First-principles data

formula & symmetry & case & functional & maximum first-shell bond length around carbon [angstrom] & volumetric strain [%] \\
\hline
C3ClN & P2_1/m, No. 11 & 3 GPa & HSE06+D3 & 1.352 & -20.28 \\
C18H12 & C2/c, No. 15 & 0.5 GPa & HSE06+D3 & 1.442 & -3.663 \\
C10H18Br2N4S2Sn & P-1, No. 2 & 6 GPa & r2SCAN+D3(BJ) & 1.344 & -20.99 \\
C4S6 & P2_1/c, No. 14 & 3 GPa & r2SCAN+D3(BJ) & 1.753 & -13.29 \\
C26H16 & P-1 & at 2 GPa & r2SCAN+D3(BJ) & 1.453 & -10.38 \\
C14H10N2 & P2_1/c, No. 14 & 2 GPa & r2SCAN+D3(BJ) & 1.433 & -9.627 \\
C4H4I2ZnN2 & Imma, No. 74 & 1.5 GPa & rVV10 & 1.087 & -6.374 \\
C18H12P4 & P-1, No. 2 & 3 GPa & HSE06+D3 & 1.435 & -19.82 \\